Calculated properties

[r²SCAN+rVV10] TaWTe4 (Cm), (100) surface, ending in Te over Te and Ta: E_vac − E_F = 5.08 eV
[r²SCAN] (11-20) MnScSi surface (P-62m, hexagonal), terminated by Mn over 2 Sc: E_vac − E_F = 3.16 eV
[r²SCAN] (001) MoW3 surface (Immm, orthorhombic), terminated by WMo over 2 W: E_vac − E_F = 4.70 eV
[r²SCAN] (100) half-Heusler BiPdY surface, terminated by half a plane of Pd over YBi: E_vac − E_F = 3.50 eV
[r²SCAN] Mn2CoSn3 (Cmmm), (001) surface, ending in half a plane of Sn over Mn2CoSn: E_vac − E_F = 4.58 eV
[r²SCAN] Sc2MnRh5B2 (P4/mbm), (100) surface, ending in MnRh over Rh: E_vac − E_F = 3.67 eV
[r²SCAN] (011) Ir2Ni surface (Immm, orthorhombic), terminated by Ir over Ir: E_vac − E_F = 5.57 eV
[r²SCAN] PtSi3P2 (P1), (20-3) surface, ending in PtSi1.5P (out of PtSi2P) over SiP: E_vac − E_F = 4.84 eV